Simulation summary

At the rev-vdW-DF2//r2SCAN+rVV10 level, the reaction O-Si(OEt)3* + H2O + H2O → O-Si(OH)(OEt)2* + EtOH + H2O (co-reactant's ligand exchange; following O-H* + Si(OEt)4 → O-Si(OEt)3* + EtOH; the grafted Si is bonded to one O of the surface) on SiO2(101) surface (α-cristobalite) bearing 4.9 OH/nm² as single silanols (1.63 nm² supercell) (remark: r2SCAN+rVV10 missed its lab check on barriers; a lower path may exist) shows a ΔE‡ (from the adsorbed state) of 1.45 eV, an energy of the transition state above the separated reactants of 0.29 eV, a reverse reaction barrier relative to the adsorbed product state of 0.63 eV and a ΔE‡_overall, largest rise from any state to a subsequent one, desorption step included of 1.45 eV.